Computed values

We ran HSE06 hybrid DFT on a Mg–vacancy defect pair (MgZn–VO) in monoclinic GaInO4Zn [P2/m, No. 10] (no cation disorder, O site with first shell of 3 In + 1 Zn at mean distance 2.12 Å, net spin moment 0 μB in charge state +2 and 1 μB in charge state +1) (remark: one charge is never the lowest (negative U); the pair isn't bound at some charges) and found that its mass-weighted atomic displacement between the relaxed +2 and +1 charge states is 4.92 amu^½ Å and its largest atomic displacement between the +2 and +1 charge states is 0.37 angstrom.

When a Mo interstitial defect (Mo_i) in hexagonal GaN (spin-polarized, total moment 3 μB at charge state +3 and 2 μB at charge state +2) is calculated with DD-r2SCAN, the mass-weighted atomic displacement between the relaxed +3 and +2 charge states is 2.28 amu^½ Å and the largest atomic displacement between the +3 and +2 charge states is 0.21 angstrom.

When Au incorporated on the Hf sublattice (AuHf) in monoclinic HfO2 (spin-polarized, total moment 1 μB at charge state -4 and 0 μB at charge state -5) is calculated with HSE06 hybrid DFT (remark: it has rearranged away from the named sites; one charge is never the lowest (negative U); an unsure charge correction), the mass-weighted atomic displacement between the relaxed -4 and -5 charge states is 4.92 amu^½ Å and the largest atomic displacement between the -4 and -5 charge states is 0.33 angstrom.

We ran HISS on Cr on Al's site in alpha-Al2O3 [R-3c] (net spin 4 μB at charge -1 and 5 μB at charge -2) and found that its mass-weighted atomic displacement between the relaxed -1 and -2 charge states is 3.38 amu^½ Å and its largest atomic displacement between the -1 and -2 charge states is 0.41 angstrom.

We ran DD-r2SCAN on a Cl interstitial defect (Cl_i) in diamond cubic Si [Fd-3m, No. 227] (spin-polarized, total moment 0 μB at charge state +1 and 1 μB at charge state 0) and found that its mass-weighted atomic displacement between the relaxed +1 and 0 charge states is 1.23 amu^½ Å and its largest atomic displacement between the +1 and 0 charge states is 0.17 angstrom.

We ran DD-r2SCAN on a Be–vacancy defect pair (BeAl–VAl) in 2H-AlN (spin magnetic moments of 1 and 0 μB in charge states +1 and 0, respectively, metastable in charge state +1) (remark: the same atoms are lower as another defect; may be a broken-symmetry spin state; the spin is unsure) and found that its mass-weighted atomic displacement between the relaxed +1 and 0 charge states is 2.01 amu^½ Å and its largest atomic displacement between the +1 and 0 charge states is 0.45 angstrom.

When P incorporated on the N sublattice (PN) in β-N4Si3 (3-fold Si-coordinated N site, mean distance 1.74 Å, total magnetic moment 1 μB for q = -1 and 0 μB for q = -2, metastable configuration for q = -2) is calculated with r2SCAN meta-GGA (remark: one charge is never the lowest (negative U)), the mass-weighted atomic displacement between the relaxed -1 and -2 charge states is 2.64 amu^½ Å and the largest atomic displacement between the -1 and -2 charge states is 0.27 angstrom.

We ran DD-r2SCAN on interstitial Cu in alpha-quartz SiO2 [P3221] (net spin 1 μB at charge 0 and 0 μB at charge -1, in a metastable form at charge 0) (remark: one charge is never the lowest (negative U)) and found that its mass-weighted atomic displacement between the relaxed 0 and -1 charge states is 3.79 amu^½ Å and its largest atomic displacement between the 0 and -1 charge states is 0.33 angstrom.